r2SCAN+rVV10 gives Rh cluster with 3 atoms on W(110) (unreacted with the surface) (remark: this method missed its lab check) an energy of the heaped or upright form less the flat-lying form of 3.80 eV.
B3LYP-D4/C-PCM with no outer waters gives the uncharged aqueous species [Al(C3H2O4)(OH)(H2O)3] (octahedral, singlet, ligand bound by 2 carboxyl O; ligand, in any protonation state: malonate) a r(O–H) for the most positive H of 0.972 angstrom, a zero-point energy of 378.9 kJ/mol and a coordination number of the Al center of 6.
harmonic transition-state theory on optB88-vdW//rev-vdW-DF2 predicts that the reaction Ir(EtCp)(cod)* → Ir(cod)* + (EtCp)* on Ir(111) precovered with 5.0 O per nm² (1.61 nm² cell, cod: 1,5-cyclooctadiene) (remark: the same calculation in rev-vdW-DF2 missed its lab check on clean surfaces' barriers; the saddle is mainly another motion than the bond's breaking; may be too fast, as any rise to the separated fragments isn't counted) has a log10 of the forward rate coefficient in s⁻¹ at 200 °C of 3.4, a log10 of the forward rate coefficient in s⁻¹ at 300 °C of 5.1 and a log10 of the forward rate coefficient in s⁻¹ at 400 °C of 6.3.
rev-vdW-DF2 predicts that an adlayer of cod on Al-terminated θ-CuAl2(001) (1.46 nm² cell, cod: 1,5-cyclooctadiene) (remark: not checked against measurements; lies above a mixture of thinner and denser layers in rev-vdW-DF2) has an integral adsorption energy per adsorbate at 1.4 nm⁻² (negative if bound) of -1.36 eV and an integral adsorption energy per adsorbate at 2.1 nm⁻² (negative if bound) of -1.38 eV.
TASK on r2SCAN geometries gives S-doped GaAs (F-43m, 3.4×10²⁰ cm⁻³, 1.56% of As sites substituted) (periodic array of neutral dopants, at the undoped r2SCAN lattice, no spin-orbit coupling) (remark: not checked against measurements) an rms electron–impurity matrix element times supercell volume at momentum transfer 0.96 Å⁻¹, 0.43 eV from the band edge of 160 eV Å³.
HSE06 on r2SCAN geometries predicts that the F-43m phase of InP with Cd-for-In substitution at 6.25% of the In positions (doping level 1.2×10²¹ cm⁻³) (periodic array of neutral dopants, at the undoped r2SCAN+rVV10 lattice, no spin-orbit coupling) (remark: this method missed its lab check) has a calculated shift in band-gap energy when the undoped host is given as many holes, balanced by a uniform negative background charge of -0.009 eV, an optical band gap widening (undoped host, same hole concentration, jellium background) of 0.531 eV, an optical effective mass for the same hole doping modelled by a uniform neutralising background instead of dopants of 0.523 m_0 and an unscreened plasma energy of the undoped host at the same hole concentration with a jellium background of 1.80 eV.
harmonic transition-state theory on RPBE//rev-vdW-DF2 gives the reaction Al(N(CH3)2)2(Cp)* → Al(N(CH3)2)2* + (Cp)* on Al/Sc-terminated Al3Sc(111) a log10 of the forward rate coefficient in s⁻¹ at 200 °C of 13.0, a log10 of the forward rate coefficient in s⁻¹ at 300 °C of 13.1, a log10 of the forward rate coefficient in s⁻¹ at 400 °C of 13.1, a base-10 logarithm of the per-site reverse rate constant in s⁻¹ at 300 °C and unit coverages of 0.4 and a base-10 logarithm of the reactive sticking coefficient at 300 °C of -6.6.
harmonic transition-state theory on RPBE//rev-vdW-DF2 predicts that the reaction Mo((CH3)3CN)* → Mo* + (CH3)3CN* on Mo/N-terminated β-Mo2N(001) (remark: the program warned about an electronic state; the barrier may be too low, as DFT didn't follow the whole path) has a log10 of the forward rate coefficient in s⁻¹ at 200 °C of 3.2, a log10 of the forward rate coefficient in s⁻¹ at 300 °C of 5.0 and a log10 of the forward rate coefficient in s⁻¹ at 400 °C of 6.2.